According to RPBE on r2SCAN geometries, Co on the N site in Nb₄N₃ [I4/mmm, tetragonal] (the lowest of the inequivalent sites) (remark: not checked against measurements) has a solution energy of Co relative to bulk Co and N₂ of 4.42 eV. At the r2SCAN meta-GGA level, substitutional Pt complexed with interstitial H in elemental silicon (Si) (charge 0, Cs symmetry, local vibrational mode: the 2nd highest of 3, a bend or wag of H across its bond to Pt) shows a fractional contribution of the defect's hydrogen atom to the kinetic energy of the mode of 0.86, a fraction of the mode's kinetic energy on a nearby Si atom of 0.06 and an angle between ⟨111⟩ and the displacement of the defect H atom of 18 degrees. At the HSE06-D3(BJ) on r2SCAN+rVV10 geometries level, a parallel bilayer of WS2 on MoS2 in AbA AbA stacking (sites lettered from the bottom, anions in capitals, strained to a common lattice) (remark: not checked against measurements; sensitive to the layer spacing, which this method didn't relax) shows a total energy minus that of the AbA BcB stacking sequence of 118.22 meV per unit cell. According to scalar-relativistic r2SCAN, the C + Zr system (two neutral atoms in free space) (lowest electronic state found, relative to the separate atoms) (remark: not checked against measurements) has an E_int at R = 0.125 Å of 11119.9 eV, an E_int at R = 0.15 Å of 8024.0 eV, an E_int at R = 0.2 Å of 4682.6 eV, an E_int at R = 0.25 Å of 3036.2 eV, an E_int at R = 0.3 Å of 2033.0 eV and an E_int at R = 0.35 Å of 1392.6 eV.